Simulation summary

## distorted cubic TaN(100) without adsorbates, C atom (bonded to 3 H and C; one of 2 alike) of intact adsorbed Ru(EtCp)2, surface coverage 0.65 nm⁻²
r2SCAN on r2SCAN+rVV10 geometries results
remark: the thin slab distorts; the surface is metastable, as it has a lower form; a lower magnetic state wasn't used; partly dissociated, with a bond stretched by over 18%; a bond of the surface opens; the hole is probably overscreened in this small cell; a charge-transfer final state, so the main line may lie higher
Bader charge of C (with the core hole, counting its charge): -1.11 e
adsorbate's gain of Bader electrons with the core hole (which overstates the charge transfer): 0.66

## (101) surface of α-cristobalite SiO2 with a single-silanol density of 4.9 nm⁻², C atom (in C7H17HfN2O2; bonded to 3 H and N; one of 2 alike) of the adsorbed product of the step O-Hf(NEtMe)3* + HCOOH → O-Hf(NEtMe)2(O2CH)* + HNEtMe (earlier: Hf(NEtMe)4 binds at O-H and loses NEtMe as HNEtMe), surface coverage 0.61 nm⁻²
HSE06 ΔSCF on r2SCAN+rVV10 geometries results
remark: its lab check passed, but had no case like this; the product may have lower forms
core-level C 1s binding energy (from the vacuum level of the adsorbate-free surface, calibrated to one measured line): 290.83 eV

## Si dangling bond back-bonded to three C atoms near the Al2O3/4H-SiC(0001) interface, 0.8 Å into the 4H-SiC from interface 1, the Si face, (0001), of 4H-SiC against Al2O3, total charge 0, reaction: Si• + HCl → Si-Cl + H
r2SCAN meta-GGA results
remark: one path at one site in one model; the start was held apart, and is no minimum; a doubtful saddle; no saddle lies above both ends; not checked against measurements
forward barrier: 0.00 eV

## molybdenum phosphide (MoP) (P-6m2, no. 187), point defect Pd_{P}, chemical-potential range limited by precipitation of the pure elements or by vacancies forming spontaneously, without other compounds as competing phases
RPBE on r2SCAN geometries results
remark: not checked against measurements
solution energy (Mo-rich, Pd from bulk Pd): 1.72 eV
solution energy (P-rich, Pd from bulk Pd): 2.97 eV

## SiGe (space group F-43m) doped with Mg to 1.5×10²¹ cm⁻³ (6.25% substitution of Si), ordered alloy, neutral dopants in a periodic supercell, undoped r2SCAN lattice parameters, without SOC
LAK on r2SCAN geometries results
remark: not checked against measurements; one dopant per cell can't show mixed charge states
number of free holes per dopant: 2

## adsorbed zinc cluster of 3 atoms on clean RuO2(110), putative global minimum, unreacted with the surface
r2SCAN+rVV10 results
remark: this method missed its lab check; a much lower form may have been missed; the slab's magnetism may be an artefact; a cluster changed between flat and heaped in this method; the heaped form may be barely stable, or a saddle
binding energy per atom against isolated adatoms (positive if bound): 0.52 eV
energy to detach one atom as an isolated adatom: 0.32 eV
energy per atom relative to the bulk metal: -0.11 eV
binding energy per atom against free atoms (positive if bound): 1.79 eV

## gaseous CuCl(thf), name: chloro(tetrahydrofuran)copper
binary-encounter-Bethe (BEB) theory on G0W0 levels//ωB97X-D3(BJ) results
remark: not checked against measurements
total electron-impact ionization cross section at 10 eV: 0.251 Å²
total electron-impact ionization cross section at 12 eV: 0.942 Å²
total electron-impact ionization cross section at 15 eV: 2.48 Å²
total electron-impact ionization cross section at 20 eV: 5.81 Å²
total electron-impact ionization cross section at 30 eV: 11.4 Å²
total electron-impact ionization cross section at 50 eV: 16.7 Å²

## clean Si-Co-Si trilayer-terminated CoSi2(111), W atom (in Cl2OW; bonded to O and 2 Cl, and to 3 Si and 3 Co of the surface) of reacted WOCl4 (split into Cl2OW (on Co and Si), Cl (on Si) and Cl (on Co and Si)), surface coverage 0.91 nm⁻²
r2SCAN on r2SCAN+rVV10 geometries results
remark: other products may be lower
Bader charge of W (ground state): 1.22 e
Bader charge of W (with the core hole, counting its charge): 0.64 e
adsorbate's gain of Bader electrons with the core hole (which overstates the charge transfer): 1.47

## Ru replacing Sc at the coincidence-site interface joining the (111) face of Al3Sc to the N-terminated (000-1) face of wurtzite AlN, interfacial solute density of one atom per 1.16 nm², 4:13 surface cells in coincidence at 13.9°, AlN side strained by 3.2% and 3.2%
r2SCAN meta-GGA results
remark: this method missed its lab check; an idealized interface, with no sites tried inside the AlN; the fracture surfaces are metastable; the conductor would break within itself first; includes a transfer of charge that parted faces wouldn't have
Rice-Wang change in the work of separation per solute atom (negative if embrittling) (solute on the AlN fracture surface): 2.03 eV
change in the work of separation per area (solute on the AlN fracture surface): 0.28 J/m²

## amorphous In-Ga oxide (In:Ga = 1:2), O atom (bonded to 3 Ga; 3.18 Å from the defect) at interstitial H (charge -1; as H on metal; nearest metals Ga at 1.5 Å, Ga at 2.5 Å, Ga at 3.0 Å, Ga at 3.1 Å and Ga at 3.3 Å)
LAK on r2SCAN geometries results
remark: such values missed their lab check; a learned potential made the glass; usually not the lowest form at this charge
quadrupole coupling C_Q of ¹⁷O: 5.32 MHz

## rutile TiO2 (P42/mnm), Ru on Ti's site, charge +3, spin 1/2, about Cs symmetry, nucleus: Ti with 6 O at 1.88 to 2.14 Å, 3.68 Å from the atom with the most spin, mean of 4 alike
HSE06 hybrid DFT results
remark: hardly checked against measurements for such a metal
principal ⁴⁷Ti hyperfine value (smallest in size): -1.52 MHz
principal ⁴⁷Ti hyperfine value (middle in size): -1.56 MHz
principal ⁴⁷Ti hyperfine value (largest in size): -2.37 MHz
core-polarization part of the isotropic ⁴⁷Ti hyperfine coupling: 0.07 MHz

## 4H-SiC (P63mc), B on Si's site next to B on Si's site, 4H polytype, charge 0, C1 symmetry, local vibrational mode: the 3rd highest of 4, mostly of atoms other than the defect's B and B, in a phonon gap
r2SCAN meta-GGA results
share of the mode's kinetic energy (on a C 1.65 Å from the defect's B): 0.30
share of the mode's kinetic energy (on a C 1.64 Å from the defect's B, the higher in share of 2 such): 0.22
share of the mode's kinetic energy (on a C 1.64 Å from the defect's B, the lower in share of 2 such): 0.15
share of the mode's kinetic energy (on the defect's B with the longer distance to its nearest C): 0.03

## otherwise H-covered Al0.5Ga0.5N(0001), reaction CH3* + H* → CH4(g) (recombinative desorption) at two neighbouring top atoms (Ga-CH3 and Ga-H), H on three of every four top atoms, 1.02 nm² cell
r2SCAN+rVV10 results
remark: one random arrangement of the alloy
C-H distance at the transition state (a bond that the reaction forms): 1.33 Å
Ga-C distance at the transition state (a bond that the reaction breaks): 2.18 Å
Ga-H distance at the transition state (a bond that the reaction breaks): 1.96 Å
lower bound on the transition state's imaginary frequency: 962 cm-1

## CHCHCHCH* on Hf/N-terminated HfN(100)
r2SCAN+rVV10//rev-vdW-DF2 results
remark: the same calculation in rev-vdW-DF2 missed its lab check
formation energy (against CH4(g) and H2(g)): 4.18 eV

## cubic scandium oxide, point defect N_{i}
r2SCAN meta-GGA results
remark: the guest may have taken a host atom's site
distance from the N atom to its nearest neighbour, Sc (charge -3): 1.99 Å

## BN (F-43m), Co on B's site, charge -1, spin 3/2, about Td symmetry, nucleus: B with 4 N at 1.56 to 1.57 Å, 3.61 Å from the atom with the most spin, mean of 6 alike
DD-PBE0 on HSE06 geometries results
isotropic ¹¹B hyperfine coupling a: -0.09 MHz
axial ¹¹B hyperfine coupling b (A∥ = a + 2b): 0.52 MHz
quadrupole coupling eQVzz/h of ¹¹B: -0.17 MHz
net spin on the atom (in its Voronoi cell): 0.000 electrons

## monoclinic zirconia, point defect In_{Zr}, charge +1, spin 1, about C1 symmetry, nucleus: O with 1 In at 2.08 Å and 2 Zr at 2.08 to 2.12 Å, 2.78 Å from the atom with the most spin
HSE06 hybrid DFT results
remark: a lower, rearranged state exists
net p spin on the atom (in its PAW sphere): 0.058 electrons

## Al2O3/cation-terminated In0.5Ga0.5As(001), O atom (bonded to 3 Al at 1.76 to 1.84 Å; 3.4 Å from the defect's centre; 2.3 Å into the amorphous Al2O3 from the interface) at a Ga dangling bond (backed by two As and one O) with added F (charge 0; 0.1 Å into the In0.5Ga0.5As from the interface) in a stack
PBEsol ΔSCF on HSE06 geometries results
remark: atoms' shifts narrowly missed their lab check; one small model of the interface; the alloy is an ordered stand-in
core-level O 1s binding-energy shift (relative to the same atom without the defect): -0.06 eV
initial-state part of the O 1s shift (relative to the same atom without the defect): -0.12 eV
final-state (screening) part of the O 1s shift (relative to the same atom without the defect): 0.06 eV

## amorphous indium gallium zinc oxide with an atomic ratio of In:Ga:Zn = 2:3:1, O atom (neighbours Ga at 1.86 Å (which has 4 O), Zn at 2.15 Å (5 O), In at 2.19 Å (5 O), In at 2.23 Å (6 O); 3.33 Å from the defect) at an O vacancy (charge 0; the missing O was bonded to 2 In and 2 Ga; nearest metals Ga at 1.7 Å, In at 1.9 Å, Ga at 2.6 Å, In at 2.7 Å and Ga at 3.6 Å)
r2SCAN with half a core hole results
remark: such values missed their lab check; a learned potential made the glass
shift of the onset of the O K-edge absorption (relative to the same atom without the defect): 0.11 eV
shift of the centroid of the O K-edge absorption (relative to the same atom without the defect): 0.09 eV

## H-Si(110) surface, reaction GeH3SiH3(g) + H* → GeH3* + SiH4(g) (exchange with a surface group; the molecule's Ge atom gives one of its own H atoms to the leaving group, and takes the surface's) at a surface Si atom, 1.25 nm² supercell
r2SCAN+rVV10 results
remark: not checked against measurements
adsorption energy before reaction (negative if bound): -0.23 eV
reaction energy (from the separated reactants to the separated products): -0.20 eV
reaction energy (from the separated reactants to the adsorbed products, before desorption): -0.36 eV
desorption energy of the gaseous product: 0.16 eV

## α-gallium nitride, Ca_{Ga}–P_{N} pair, total magnetization (μB): 1 for q = 0, 0 for q = -1
HSE06 + one-dimensional multiphonon theory results
remark: the pair isn't bound at some charges; other routes probably dominate; such values missed their lab check badly, and real capture can be far faster
direct multiphonon capture cross-section at 300 K (electron capture at charge 0): 3.4e-24 cm²
direct multiphonon capture cross-section at 450 K (electron capture at charge 0): 5.2e-23 cm²
direct multiphonon capture coefficient at 300 K (electron capture at charge 0): 8.8e-17 cm³/s
activation energy of the capture cross-section near 300 K (electron capture at charge 0): 0.15 eV

## TaAl3 (I4/mmm), D022 structure, in tension along [111], other stresses relaxed
r2SCAN meta-GGA results
remark: not checked against measurements; in r2SCAN an instability sets in before the peak
engineering tensile strain at the peak stress: 25 %

## acetylacetone (enol) adsorbed on bare tetragonal SrTiO3(001), SrO-ended, adsorbed as the whole molecule, 0.83 per square nanometre
rev-vdW-DF2//r2SCAN+rVV10 results
remark: the real surface's reconstruction is left out; at best metastable, as a reacted form is lower in r2SCAN+rVV10; a bond of the surface opens
adsorption energy (negative if bound): -1.65 eV

## single Co adatom on Mo(110) with Pd in a quarter of its top layer
r2SCAN+rVV10 results
remark: not checked against measurements; functionals disagree on its spin; the added element's arrangement is assumed
hopping diffusion barrier in the easiest direction: 0.595 eV
barrier for exchange with a surface atom: 0.733 eV